DFT results

When an unsupported 8-cation-layer HfO₂ (011) slab cleaved from the monoclinic P21/c phase (H₂O uptake: 3 per 37 Å² per face) is calculated with LDA on r2SCAN+rVV10 geometries (remark: not checked against measurements), the E_form from bulk monoclinic P21/c and free molecular H₂O at 0 K is -159.1 meV per cation.
When a vacuum-separated ZrO₂ (010) slab containing 4 cation planes and constructed from the non-centrosymmetric orthorhombic structure (space group Pca2_1) (bulk P along [001], H₂O surface density of 2 per 27 Å² on each of the two faces) is calculated with LDA on r2SCAN+rVV10 geometries (remark: not checked against measurements; it may have no barrier to the lower form; only metastable), the E_form from bulk monoclinic P21/c and free molecular H₂O at 0 K is -150.8 meV per cation.
We ran one-shot HSE06 on r2SCAN+rVV10 orbitals and geometries on an unsupported 5-cation-layer Hf₀.₅Zr₀.₅O₂ (101) slab cleaved from the tetragonal P42/nmc phase (Miller indices referred to a 3.6 × 3.6 × 5.2 Å cell, alternating Hf and Zr planes, 4 H₂O adsorbed per 45 Å² cell on each surface) (remark: not checked against measurements; it may have no barrier to the lower form; only metastable) and found that its E_form from bulk monoclinic P21/c and free molecular H₂O at 0 K is 76.0 meV per cation.